DFT-r2SCAN run on BaNiLiGa in #160 finished: mean atomic volume = 22.6 Å³/atom
EV93 run on In3AlP3As in #25 finished: theoretical energy band gap = 1.37 eV